DFT results

compound	space group	case	theory	remark	result
Sr2Rh5Ge4	Fmmm	substitutional Sb on the Ge site, 1/12 substitution	DFT-r2SCAN	-	electronic density of states near the Fermi level (within about 0.4 eV) 0.360 states/eV per atom
Mg2PbF6(10-11) surface	P-31m	10.3-Å-thick slab	HSEsol	-	calculated electronic band gap 6.28 eV
SrLaAgSTe2(010) surface	Cmcm	14.4-Å-thick slab	DFT-r2SCAN	-	E_vac − E_VBM 3.96 eV
TiAgIn(11-20) surface	P63/mmc	4.6-Å-thick slab	r²SCAN+D3(BJ)	-	electronic density of states near the Fermi level (within about 0.2 eV) 0.993 states/eV per atom
Ir2ZnGa(110) surface	P4/mmm	6.4-Å-thick slab	HISS	-	electronic density of states near the Fermi level (within about 0.2 eV) 0.280 states/eV per atom
1T-TaTe2	P-3m1	2D sheet, 2 layers thick	N12	-	electronic density of states near the Fermi level (within about 0.2 eV) 0.618 states/eV per atom
RhCoZnSn(110) surface	F-43m	6.4-Å-thick slab	HISS	-	calculated electronic band gap 0.00 eV
4H-ZnS	-	substitutional Bi on the S site (site 2 of 2), 1/16 substitution	DFT (LDA)	doubtful: it includes the strain energy of another functional's geometry	energy of substitution 3.85 eV
L12 FePd3	Pm-3m	(311) surface, 6.9 Å film	PET-OMat-S (machine-learned potential)	-	specific surface energy 1.65 J m⁻²
TaMn3	P3m1	neutral Ta vacancy defect (next to 12 Mn and 4 Ta), calculated in a cell of 36 atoms	SOGGA	not the ground state; doubtful	largest local spin magnetic moment μ_spin 3.251 μB
HfNbTi3C5	R3m	neutral antisite Ti on the Nb sublattice, calculated in a cell of 40 atoms	DFT-PBEsol	-	electronic density of states near the Fermi level (within about 0.4 eV) 0.209 states/eV per atom
AuNi3Sn3(010) surface	Cm	4.0-Å-thick slab	DFT-r2SCAN	-	workfunction 4.61 eV
LaZn2In	Pmma	-	optB86b-vdW	-	electronic density of states near the Fermi level (within about 0.2 eV) 0.429 states/eV per atom
Ga5Al7(100) surface	C2/m	19.7-Å-thick slab	MACE-MPA-0 (machine-learned potential)	-	specific surface energy 0.63 J m⁻²
Ca3SnSe4	P4/mmm	(110) surface, 11.8 Å film	DFT-HSE06	-	specific surface energy 0.31 J m⁻²
ScHfCoZn(110) surface	P4mm	4.5-Å-thick slab	DFT-PBEsol	-	calculated electronic band gap 0.00 eV
PbFe2HfO6	Amm2	-	DFT-r2SCAN	not the ground state	largest local spin magnetic moment μ_spin 4.033 μB
Fe4PtNi(110) surface	Pmmm	8.3-Å-thick slab	DFT-PBEsol	doubtful	electronic density of states near the Fermi level (within about 0.2 eV) 1.081 states/eV per atom; spin polarization P close to the Fermi level -69.47 %
K2FeCuC6N6	P-1	-	MS0	-	largest local spin magnetic moment μ_spin 0.730 μB
BaSrZn2	R3m	neutral Ba vacancy defect, calculated in a cell of 28 atoms	r²SCAN+SOC	-	electronic density of states near the Fermi level (within about 0.4 eV) 0.880 states/eV per atom
BaPdS2(110) surface	Cmcm	17.0-Å-thick slab	HSEsol	-	calculated direct gap E_g,dir 1.525 eV
GaAlBSb3	Imm2	-	DFT-r2SCAN	-	volume 25.3 A^3/atom
YbCoIn5	P4/mmm	neutral antisite In on the Yb sublattice, calculated in a cell of 28 atoms	DFT (LDA)	doubtful	electronic density of states near the Fermi level (within about 0.4 eV) 0.526 states/eV per atom
Mg3BN3(110) surface	P4/mmm	8.7-Å-thick slab	DFT (LDA)	doubtful: it includes the strain energy of another functional's geometry	specific surface energy 0.94 J m⁻²
RuPt	P4/mmm	(110) surface, 11.4 Å film	vdW-DF3-opt1	-	workfunction 5.54 eV
AgAuCl4	-	neutral Cl vacancy defect (2-fold site) in a sheet, calculated in a cell of 36 atoms	r²SCAN+D3(BJ)-ATM	doubtful	E_vac − E_VBM 7.03 eV
Ca4H7F	P-43m	-	PBEsol+D3	-	polycrystalline longitudinal sound velocity 6.878 km/s; transverse sound velocity v_t of the polycrystalline aggregate 4.110 km/s; θ_D from the mean sound velocity 580.5 K
TaNb5V2C4	Pm	neutral antisite Ta on the Nb sublattice (site 1 of 5), 24-atom cell, μ_i = μ_i(pure element)	DFT-PBEsol	-	E_form -0.18 eV
Ba2SrV2O8	R-3m	neutral O self-interstitial, calculated in a cell of 26 atoms	PBEsol+SOC	-	total magnetic moment per cell 2 μB; largest local spin magnetic moment μ_spin 1.028 μB; highest atom-resolved orbital moment m_L in absolute value 0.001 μB
K2PdS2(100) surface	Immm	9.0-Å-thick slab	optB88-vdW	-	workfunction 2.96 eV
tetragonal InTe	I4/mcm	Nb substituting for In (10-fold site), 1 in 16	DFT-HSE06	doubtful: it includes the strain energy of another functional's geometry	energy of substitution 3.39 eV
InAlGaAs2Sb	P1	-	DFT (LDA)	doubtful: it includes the strain energy of another functional's geometry	energy relative to the composition-weighted average of InAl2As2Sb and InGa2As2Sb in their Cm forms 2.104 meV/atom